Simulation summary

Formula, Symmetry, Case, Functional, Remark, Result, measured
ordered PtS0.75Se1.25, -, "point defect Bi_Pt (site 4 of 4) in a sheet, doped with 8.33% bismuth", HISS, -, calculated energy of the lowest unoccupied state relative to the highest occupied state 0.845 eV; total spin magnetic moment of the cell 1 Bohr magnetons; maximum atom-resolved spin moment 0.182 Bohr magnetons, -
Cd3Zn4Te7, P1, "Bi substituting for Te (site 3 of 7), 1 in 14", HSE06 hybrid DFT, -, calculated largest gap near E_F 1.114 eV; calculated energy of the lowest unoccupied state relative to the highest occupied state 0.000 eV, -
YScAlInN4, Cm, -, AM05, doubtful: it includes the strain energy of another functional's geometry, ΔE_mix vs. C2/m YSc2InN4 and C2/m YAl2InN4 33.64 meV/atom, -
delafossite CuFeO2, R-3m, -, r2SCAN meta-GGA, -, D(E) averaged from about 0.4 eV below to about 0.4 eV above E_F 0.246 states/eV per atom; spin polarization ratio near the Fermi energy 3.04 %; maximum atom-resolved spin moment 4.102 Bohr magnetons, "ordered moment 4.4 μB (delafosite, for Fe)"
monoclinic CGe5Si2, No. 6, "point defect Sb_Ge (site 3 of 5), on 1 of 20 sublattice sites", PET-MAD-S 1.6 (machine-learned potential), -, substitutional energy 0.5 eV, -
monoclinic As3Ga2In4P3, No. 6, "point defect Si_Ga (next to 1 As and 3 P), on 1 of 4 sublattice sites", optB88-vdW, doubtful: it includes the strain energy of another functional's geometry, substitutional energy 1.1 eV, -
trigonal CGeSi, No. 164, "point defect Si_C×, 24 atoms per supercell", HSE06 hybrid DFT, -, D(E) averaged from about 0.4 eV below to about 0.4 eV above E_F 0.042 states/eV per atom, -
monoclinic Ba3F3N, No. 11, "point defect Se_N, on 1 of 4 sublattice sites", r2SCAN meta-GGA, -, total spin magnetic moment of the cell 1 Bohr magnetons; maximum atom-resolved spin moment 0.028 Bohr magnetons, -
monoclinic Ba2O6SrTa, No. 12, -, SevenNet-0 (machine-learned potential), -, formation energy from the elements -2.8 eV/atom, -
tetragonal Cu2Mg3Rh (1 1 0) surface, No. 123, 11.1 Å thick layer, r²SCAN+SOC, -, specific surface energy 1.3 J/m2, -
cubic In2Ni, No. 225, -, r2SCAN meta-GGA, -, lattice parameter along the a axis 6.165 angstrom; density 8.173 g/cc; avg. NN distance r_NN 2.670 angstrom; mean In–neighbor distance (4 nearest neighbors) 2.670 angstrom, -
Rh3Cu3S8, R-3m, -, PET-MAD-S 1.6 (machine-learned potential), -, shear modulus (VRH average) 37.64 GPa; aggregate Young's modulus Y (VRH) 100.9 GPa; C11 162.2 GPa; C12 82.51 GPa; C13 77.34 GPa; C33 150.7 GPa, -
tetragonal Ag2CdSnTe4, No. 121, "point defect I_Te, on 1 of 16 sublattice sites", DFT (PBEsol), doubtful, substitutional energy -0.3 eV, -
orthorhombic ordered In0.5Al0.5P0.75As0.25, No. 42, "point defect Al_In×, 32-atom host supercell, chemical potentials taken from the elemental phases", MS1, doubtful: it includes the strain energy of another functional's geometry, formation energy -1.0 eV, -
monoclinic IrMg2Zn2, No. 15, -, DFT (PBEsol), -, Debye temperature derived from elastic moduli 302.7 K, -
Ti5Mo, P-1, "(001) surface, 19.8 Å film", DFT-LDA, -, D(E) averaged from about 0.2 eV below to about 0.2 eV above E_F 1.483 states/eV per atom, -
monoclinic PbS6SnSr4, No. 5, -, SevenNet-l3i5 (machine-learned potential), -, formation energy from the elements -1.6 eV/atom, -
monoclinic AlNbO4, No. 12, "point defect S_O (site 1 of 4), on 1 of 32 sublattice sites", HSE06 hybrid DFT, -, calculated largest gap near E_F 4.092 eV; calculated energy of the lowest unoccupied state relative to the highest occupied state 4.092 eV, -
Sr2Zr3O8, C2/m, -, HSE06 hybrid DFT, -, calculated VBM–CBM gap 5.6 eV, -
Ag7AuAl6, Amm2, -, SevenNet-0 (machine-learned potential), -, mean atomic volume 17 Å^3/atom, -
tetragonal In9Mg2Sr, No. 123, "point defect V_In× (site 1 of 4), 24-atom host supercell, chemical potentials taken from the elemental phases", vdW-DF3-opt1, doubtful: it includes the strain energy of another functional's geometry, formation energy 0.5 eV, -
trigonal C2Ga2Mo3Ti (11-20) surface, No. 156, 6.1 Å thick layer, PET-MAD-S 1.6 (machine-learned potential), -, specific surface energy 2.4 J/m2, -
delafossite AgAlO2, No. 166, "point defect Ni_Al, doped with 25% nickel", r2SCAN meta-GGA, -, lattice parameter along the a axis 2.889 angstrom; cell length c 18.38 angstrom; average distance from the impurity site to the 6 nearest atoms 1.967 angstrom; atomic volume change ΔΩ/Ω_0 0.643 %, -
orthorhombic CsSe3V, No. 20, -, r2SCAN meta-GGA, -, mean atomic volume 29 Å^3/atom, -
Ca5InGa2, Fmmm, "neutral Ca interstitial, 32-atom cell, from the pure elements", PET-OMat-S (machine-learned potential), -, formation energy 0.9 eV, -
orthorhombic Mo2NbSe8W, No. 44, "point defect Mo_Se× (site 4 of 4), 24 atoms per supercell", r2SCAN meta-GGA, -, D(E) averaged from about 0.4 eV below to about 0.4 eV above E_F 0.144 states/eV per atom, -
cubic PdPtScZr, No. 216, -, r²SCAN-L, -, calculated VBM–CBM gap 0.0 eV, -
cubic InMgRh2, No. 225, "point defect Ag_Rh, on 1 of 16 sublattice sites", r2SCAN meta-GGA, -, D(E) averaged from about 0.4 eV below to about 0.4 eV above E_F 0.284 states/eV per atom, -
tetragonal AlV8 (1 1 0) surface, No. 139, 18.9 Å thick layer, MACE-MPA-0 (machine-learned potential), -, specific surface energy 2.6 J/m2, -
monoclinic O4SbV, No. 14, -, DFT (PBEsol), not the ground state, incompressibility 202 GPa, -
tetragonal ordered Ge0.3Si0.7, No. 119, "point defect V_Si× (site 2 of 4), supercell of 50 atoms, under silicon-rich conditions", r2SCAN meta-GGA, -, formation energy 4.1 eV, -
monoclinic MoN2Ti2Zr, No. 10, -, HSEsol, -, D(E) averaged from about 0.4 eV below to about 0.4 eV above E_F 0.308 states/eV per atom, -